{"compound": "BHOH* fragmentation step giving BH* + OH* on an Ru(0001) slab", "method": "rev-vdW-DF2", "B-O distance in the transition state (breaking bond) [Å]": 2.27, "magnitude of the transition state's imaginary frequency (rigid slab) [cm-1]": 249, "net Bader charge on the adsorbate in the transition state [e]": -0.42, "zero-point correction to the forward barrier [eV]": -0.03}
{"compound": "splitting of surface-bound BO into adsorbed boron and oxygen atoms on Ir(111)", "method": "rev-vdW-DF2", "B-O distance in the transition state (breaking bond) [Å]": 2.10, "magnitude of the transition state's imaginary frequency (rigid slab) [cm-1]": 314, "net Bader charge on the adsorbate in the transition state [e]": -0.23, "zero-point correction to the forward barrier [eV]": -0.02}
{"compound": "OBO* → BO* + O* on Rh(211)", "method": "rev-vdW-DF2", "remark": "the barrier may be too low, as DFT didn't follow the whole path", "B-O distance in the transition state (breaking bond) [Å]": 2.01, "magnitude of the transition state's imaginary frequency (rigid slab) [cm-1]": 329, "net Bader charge on the adsorbate in the transition state [e]": -0.87, "zero-point correction to the forward barrier [eV]": -0.05}
{"compound": "the reaction BOH* → OH* + B* on Mo(111)", "method": "rev-vdW-DF2", "B-O distance in the transition state (breaking bond) [Å]": 1.98, "magnitude of the transition state's imaginary frequency (rigid slab) [cm-1]": 276, "net Bader charge on the adsorbate in the transition state [e]": -1.10, "zero-point correction to the forward barrier [eV]": -0.06}
{"compound": "BOH* → OH* + B* on W(110)", "method": "rev-vdW-DF2", "B-O distance in the transition state (breaking bond) [Å]": 2.17, "magnitude of the transition state's imaginary frequency (rigid slab) [cm-1]": 312, "net Bader charge on the adsorbate in the transition state [e]": -1.03, "zero-point correction to the forward barrier [eV]": -0.02}